DFT results

We ran DD-RSH-CAM+SOC on triclinic C8H7BrO2Ru [P-1] and found that its calculated energy band gap is 5.72 eV.

We ran HSE06 on PbSiN2 [I-42d] (on the lattice of CaSiN2) and found that its mean nearest-neighbour distance is 1.904 Å and its average distance from the Pb site to its 4 nearest neighbors is 2.529 Å.

In experiments on ZrO2 (phase not stated), the formation enthalpy is -1097.5 kJ/mol (298 K). When anatase-type ZrO2 is calculated with SevenNet-l3i5 (machine-learned potential), the formation energy from the elements is -3.33 eV per atom.

We ran SevenNet-l3i5 (machine-learned potential) on CrCu4 [I4/m] and found that its formation energy from the elements is 0.16 eV per atom.

We ran SG4 on Cu6Pb [R-3m] and found that its atomic volume is 13.6 Å³/atom.

When Ni3AgSn2Sb [Cm] (+1.5% biaxial strain in the (100) plane) is calculated with r2SCAN, the density of states N(E) averaged over approximately EF ± 0.2 eV is 0.423 states/eV per atom, the strain-induced change in total energy is 3.620 meV per atom and the ⟨σ∥⟩ (tension positive) is 2.226 GPa.

We ran MACE-MPA-0+D3(BJ) (machine-learned potential) on orthorhombic SrSn3Ti4O12 [Amm2] (at 12 GPa) and found that its atomic volume is 11.6 Å³/atom.

We ran HSE06 on B2 TiPd (at 7.5 GPa) and found that its calculated energy band gap is 0.00 eV.

When monoclinic OsTe2Br12 [C2/m] is calculated with rVV10, the formation energy from the elements is -0.56 eV per atom.

We ran r2SCAN on orthorhombic Ba2IrCuAl4 [Amm2] and found that its atomic volume is 23.9 Å³/atom.

We ran MACE-MPA-0 (machine-learned potential) on Pd3Au3In2 [Pmmm] (-1% uniaxial strain along [001]) and found that its strain-induced change in total energy is 0.331 meV per atom and its σ_uniaxial (tensile > 0) is -0.593 GPa.

We ran EAM (force field) on Zr2FeNi9 [P4/mmm] and found that its B0 is 142 GPa.